Simulation summary

VS$_2$–1L SnS interface / r²SCAN+rVV10 / unrelaxed W$_{sep}$: 0.386 J/m² / vertical separation d$_z$ at the interface: 3.06 Å / WF of the contact: 5.68 eV / change in vacuum level upon adsorption of the 2D material: -0.830 eV
interface of In$_{0.9375}$Al$_{0.0625}$As$_{0.9375}$Sb$_{0.0625}$ with In$_{0.4375}$Al$_{0.5625}$As$_{0.75}$Sb$_{0.25}$, pseudomorphic on GaSb(001) / HSE06+SOC / conduction band offset of In$_{0.4375}$Al$_{0.5625}$As$_{0.75}$Sb$_{0.25}$ with respect to In$_{0.9375}$Al$_{0.0625}$As$_{0.9375}$Sb$_{0.0625}$: 0.671 eV / valence band offset of In$_{0.9375}$Al$_{0.0625}$As$_{0.9375}$Sb$_{0.0625}$ with respect to In$_{0.4375}$Al$_{0.5625}$As$_{0.75}$Sb$_{0.25}$: 0.00408 eV / calculated E$_g$(In$_{0.9375}$Al$_{0.0625}$As$_{0.9375}$Sb$_{0.0625}$): 0.298 eV / calculated E$_g$(In$_{0.4375}$Al$_{0.5625}$As$_{0.75}$Sb$_{0.25}$): 0.973 eV
cubic PdAs$_2$ (100)/tetragonal ZnGa$_2$Te$_4$ (100) stack / r²SCAN+rVV10 (remark: this method failed a lab check: work of separation) / W$_{sep}$: 0.669 J/m²
cubic Al (110)/cubic Sc$_2$O$_3$ (110) stack / r²SCAN+rVV10 (remark: this method failed a lab check: work of separation) / W$_{sep}$: 1.29 J/m²
cubic Pt (111)/tetragonal WSi$_2$ (101) stack / r²SCAN+rVV10 / W$_{sep}$: 4.46 J/m² / shortest distance across the interface: 2.23 Å / Φ(Pt) − Φ(WSi$_2$): 0.663 eV
cubic Na (110)/tetragonal La$_2$BiO$_2$ (103) stack, coincidence cell 2 / r²SCAN+rVV10 / W$_{sep}$: 0.796 J/m² / shortest distance across the interface: 2.27 Å / Φ(Na) − Φ(La$_2$BiO$_2$): -0.713 eV
Fddd RuAl2(111) on F-43m ZnTe(110) / r²SCAN+rVV10 / W$_{sep}$: 1.08 J/m² / shortest distance across the interface: 2.49 Å / interface dipole potential: -0.689 eV
cubic Ag (111)/trigonal MgO$_2$H$_2$ (0001) stack / r²SCAN+rVV10 (remark: this method failed a lab check: work of separation) / W$_{sep}$: 0.408 J/m²
orthorhombic Ba$_2$In$_2$O$_5$ (100)/tetragonal CdSiAs$_2$ (101) heterostructure / r²SCAN+rVV10 with HSE06 band edges / valence band offset of Ba$_2$In$_2$O$_5$ with respect to CdSiAs$_2$: -0.468 eV / conduction band offset of Ba$_2$In$_2$O$_5$ with respect to CdSiAs$_2$: 0.258 eV
cubic Pb (110)/orthorhombic Ag$_2$GeS$_3$ (100) stack / r²SCAN+rVV10 (remark: this method failed a lab check: work of separation) / W$_{sep}$: 0.452 J/m²
tetragonal In (001)/tetragonal TaMoN (001) stack, coincidence cell 2 / r²SCAN+rVV10 / W$_{sep}$: 1.26 J/m² / shortest distance across the interface: 2.97 Å / Φ(In) − Φ(TaMoN): 1.50 eV
cubic LaS (100)/cubic LaZn (100) stack / r²SCAN+rVV10 / W$_{sep}$: 1.43 J/m² / shortest distance across the interface: 2.45 Å / Φ(LaS) − Φ(LaZn): -2.03 eV
YOI/ZrSe$_2$ bilayer / r²SCAN+rVV10 with HSE06 band edges / conduction band offset of YOI with respect to ZrSe$_2$: 2.50 eV
ZrSeS/PtSTe bilayer / HSE06 with r²SCAN's spin-orbit shift (remark: unreliable, as it has next to no gap) / calculated E$_g$(PtSTe): 1.23 eV / calculated E$_g$(ZrSeS): 1.38 eV
hexagonal MgTe (11-20)/cubic LaAlO$_3$ (100) stack / r²SCAN+rVV10 / W$_{sep}$: 1.12 J/m² / shortest distance across the interface: 1.92 Å / interface dipole potential: 3.18 eV
Pm-3m LiTl(111) on I4/mmm WSi2(101) / r²SCAN+rVV10 / W$_{sep}$: 1.86 J/m² / shortest distance across the interface: 2.51 Å / Φ(LiTl) − Φ(WSi$_2$): -2.01 eV
Im-3m Na(100) on Fm-3m CoO(100) / r²SCAN+rVV10 (remark: this method failed a lab check: work of separation) / W$_{sep}$: 0.675 J/m²
interface between amorphous La$_{0.7}$Al$_{0.3}$O$_{1.5}$ and GaN / r²SCAN with hybrid band edges (remark: a learned potential made the glass) / valence band offset (barrier for holes): 0.639 eV
trigonal SrMg$_2$N$_2$ (0001)/cubic BP (110) stack / r²SCAN+rVV10 / W$_{sep}$: 0.745 J/m² / shortest distance across the interface: 2.59 Å / interface dipole potential: -1.31 eV
orthorhombic Rb$_2$P$_3$ (011)/cubic Ge (100) stack / r²SCAN+rVV10 / W$_{sep}$: 1.12 J/m² / shortest distance across the interface: 2.38 Å / interface dipole potential: -2.38 eV
MgAl$_2$Se$_4$/Mo$_x$W$_{1-x}$Te$_2$ (x = 0.75) bilayer / r²SCAN+rVV10 / binding energy E$_b$: 14.0 meV/Å² / interfacial distance: 3.80 Å / interface dipole energy: -0.0670 eV
P21/c Ba2TiO4(10-1) on Pna21 LiB3O5(100) / r²SCAN+rVV10 / W$_{sep}$: 1.34 J/m² / shortest distance across the interface: 1.42 Å / interface dipole potential: -1.65 eV
orthorhombic YF$_3$ (010)/cubic SnF$_3$ (110) stack / r²SCAN+rVV10 / W$_{sep}$: 0.473 J/m² / shortest distance across the interface: 2.38 Å / interface dipole potential: 0.260 eV
tetragonal Cu$_2$S (101)/orthorhombic BaTiO$_3$ (100) heterostructure / r²SCAN+rVV10 with HSE06 band edges / valence band offset of Cu$_2$S with respect to BaTiO$_3$: 0.588 eV / conduction band offset of Cu$_2$S with respect to BaTiO$_3$: -1.61 eV
film of hexagonal AuSn (10-10) on tetragonal BaTiO$_3$ (100) / r²SCAN+rVV10 with HSE06 band edges (remark: this method failed a lab check: a barrier's change between two metals on one substrate) / Schottky barrier height for electrons: 0.128 eV / Schottky barrier height for holes: 3.16 eV
Pt3Bi on amorphous Al2O3 / DFT (r2SCAN) (remark: a learned potential made the glass) / vacuum work function of the separated metal slab: 4.10 eV / rigid work of separation: 0.374 J/m²
P63/mmc Ti2InN(0001) on Pnma IrSi(010) / r²SCAN+rVV10 / W$_{sep}$: 5.22 J/m² / shortest distance across the interface: 2.49 Å / Φ(Ti$_2$InN) − Φ(IrSi): -0.0554 eV
Tl on AlSb(001) / DFT (r2SCAN) / interface energy per unit area: 0.504 J/m²
monoclinic CuAl (001)/cubic RbGeI$_3$ (110) stack / r²SCAN+rVV10 / shortest distance across the interface: 2.36 Å / interface dipole potential: -0.697 eV
Pm-3n Nb3Te(110) on Fm-3m TiN(100) / r²SCAN+rVV10 / W$_{sep}$: 2.95 J/m² / shortest distance across the interface: 2.04 Å / Φ(Nb$_3$Te) − Φ(TiN): 0.766 eV
Pt3Sn(111) on Li2CO3(001) (zabuyelite structure) / r²SCAN+rVV10 (remark: this method failed a lab check: a work of adhesion's change between two substrates) / W$_{sep}$: 0.500 J/m² / metal–substrate work of adhesion W$_a$ (not exceeding 2σ_metal): 0.504 J/m² / contact angle θ: 135 deg
tetragonal ZrO$_2$ (100)/orthorhombic GeS (001) heterostructure / r²SCAN+rVV10 with HSE06 band edges / valence band offset of ZrO$_2$ with respect to GeS: -2.66 eV / conduction band offset of ZrO$_2$ with respect to GeS: 1.35 eV